Simulation summary

compound, space group, method, result
ScTi5Ir6, Immm, DFT-r2SCAN, "mean ε2 over 800–2500 nm (interband only, no Drude term) 22"
USeS, Pnma, DFT-HSE06, calculated smallest direct gap 0.54 eV
Ca2ScRh7As3, I-4m2, DFT-r2SCAN, imaginary part of the interband dielectric function at 3 eV 11; imaginary part of the interband dielectric function at 5 eV 6.1
RbNbO(AsO4)Cl, P4/nmm, DFT-HSE06, calculated band gap E_g 4.81 eV
Rb2K3IO6, C2/m, DFT-HSE06, "calculated smallest direct gap 3.59 eV; bandgap calculated with spin–orbit coupling (SOC) 3.56 eV; calculated direct gap E_g,dir with spin-orbit coupling included 3.60 eV"
Fe2PdO5, C2/c, DFT-HSE06, max abs(m) in Fe atomic spheres 3.88 μ_B
Sr3Ag3Ga8, Immm, DFT-r2SCAN, "Drude plasma frequency 3.87 eV; rms electron group velocity at E_F 6.25 ×10⁵ m/s; interconnect figure of merit ρλ 21.4 ×10⁻¹⁶ Ω m²; lowest plasma frequency ω_p 3.52 eV; ω_p,max 4.31 eV; ρλ product along the best axis 17.0 ×10⁻¹⁶ Ω m²"
Tl6PuO12, R-3, DFT-r2SCAN, number of 6s electrons per thallium atom in filled states 0.8; E_F-referenced center of mass of the occupied Tl 6s partial DOS -6.58 eV; number of 6p electrons per thallium atom in filled states 0.7; E_F-referenced center of mass of the occupied Tl 6p partial DOS -4.47 eV; number of 6d electrons per plutonium atom in filled states 1.7; E_F-referenced center of mass of the occupied Pu 6d partial DOS -5.04 eV
FrAsBrF3, C2/m, DFT-r2SCAN, mean Bader atomic volume of francium 42.8 Å^3; mean Bader atomic volume of arsenic 15.8 Å^3; mean Bader atomic volume of bromine 41.5 Å^3; mean Bader atomic volume of fluorine 15.6 Å^3
C38H34N6O2, P-1, r²SCAN+rVV10, V_zz at the O nucleus -16.8 ×10²¹ V/m²; EFG asymmetry (O) 0.94; magnitude of the O quadrupole coupling constant 10.4 MHz; highest O NQR frequency 2.78 MHz
Li4PdPuO6, C2, r²SCAN+U, net magnetization 0.00 μB per atom
ScRh6GeP3, P-6, DFT-r2SCAN, "Drude plasma frequency 2.15 eV; rms electron group velocity at E_F 2.38 ×10⁵ m/s; interconnect figure of merit ρλ 28.4 ×10⁻¹⁶ Ω m²; lowest plasma frequency ω_p 1.62 eV; ω_p,max 2.94 eV; ρλ product along the best axis 16.1 ×10⁻¹⁶ Ω m²"